DFT results

Crystal	Symmetry	System	Theory	Ru Mössbauer isomer shift with respect to ruthenium metal [mm/s]	Quadrupolar coupling constant at the Ru nucleus [mm/s]	Principal component of the electric field gradient at the ruthenium site [×10²¹ V/m²]	(V_xx − V_yy)/V_zz at the Ru site
YRuSi2	#11	Ru-99 Mossbauer data	r2SCAN	-0.23	-0.27	-3.49	0.54
HfRuAl3	#221	Ru-99 Mossbauer data	r2SCAN	-0.27	0.22	2.79	0.00
Na3Mg2RuO6	#12	Ru-99 Mossbauer data	r2SCAN	0.06	0.14	1.76	0.49
MgZrRuRh	P4mm	99Ru Mössbauer spectrum	r2SCAN	-0.23	0.07	0.96	0.00
ScMgRuPd	#99	Ru-99 Mossbauer data	r2SCAN	-0.30	0.37	4.75	0.00
MoRu4Al3	P4/mmm	99Ru Mössbauer spectrum	r2SCAN	-0.31	0.21	2.65	0.06
Ta2Nb10RuAu3	#47	Ru-99 Mossbauer data	r2SCAN	0.12	0.04	0.50	0.03
La2Ru2Cu	#15	Ru-99 Mossbauer data	r2SCAN	0.07	0.49	6.28	0.46